Ca2P2Se6 [P21/c]
functional: HSE06 hybrid DFT
calculated lowest direct bandgap: 3.21 eV

Sc2Co3Si5 (001) surface [C2/c]
functional: r2SCAN meta-GGA
surface energy per unit area: 1.57 J/m^2

HfTa2N [P4/nmm]
functional: r2SCAN meta-GGA
ωp,mid/ωp,max (principal values): 1
α_sol (flat surface): 37 %
luminous transmittance in daylight (10 nm film): 32 %
plasmonic FOM (−Re ε/Im ε) at 633 nm: 0.58
reflectance (633 nm): 62 %
ΔR between polarizations at 633 nm: 10 points

Tb6CoTe2 [Pmc21], no spin
functional: r²SCAN+rVV10
ρ_calc: 8.96 g cm⁻³
N(EF): 1.001 per eV per atom

ThScSn [P63/mmc]
functional: the Boltzmann equation for a metal (r²SCAN, scaled by Ziman's formula, with PBEsol's spin-orbit correction)
electrical resistivity due to phonon scattering at 77 K in the Ziman approximation, using r2SCAN with any correction for spin-orbit interaction: 9.31 μΩ-cm

MgCdTe2 [R3m], (11-20) surface
functional: r2SCAN meta-GGA
surface energy per unit area: 0.33 J/m^2

YZr2Sn [Fm-3m], (331) surface
functional: r2SCAN meta-GGA
E_vac − EF: 3.27 eV

ZnSnAsP [I212121]
functional: r2SCAN meta-GGA
magnetic moment: 0.00 μB/atom

InWO4 [P2/c]
functional: r2SCAN meta-GGA
resistivity scaling figure of merit ρ0 × λ: 45.4 10⁻¹⁶ Ω m²
product of bulk resistivity and mean free path along the most favourable axis: 28.5 10⁻¹⁶ Ω m²
resistivity × electron MFP, worst axis: 336.0 10⁻¹⁶ Ω m²
net transport spin polarization along the majority-spin direction: 0.00 %

KTaOBr4 [C2]
functional: r2SCAN meta-GGA
formation energy: -1.77 eV per atom

Hf3GaC2 [P63/mmc]
functional: Eliashberg theory (on r²SCAN's linear response, with PBEsol's spin-orbit correction)
Sommerfeld coefficient γ (r2SCAN, SOC-corrected where applicable): 3.60 mJ/(mol K²)
anisotropic Eliashberg Tc (r2SCAN, with any spin-orbit correction): 0.5 K
electron-phonon coupling constant λ: 0.31
isotropic Migdal–Eliashberg critical temperature: 0.0 K
r2SCAN λ⟨ω²⟩ with spin-orbit correction where applied: 244 meV²
logarithmic moment ω_log of the Eliashberg spectral function at the r2SCAN level, after any spin-orbit correction: 14.3 meV

Ba3OTe2 [Pnma]
functional: r2SCAN meta-GGA
bulk elastic modulus: 29 GPa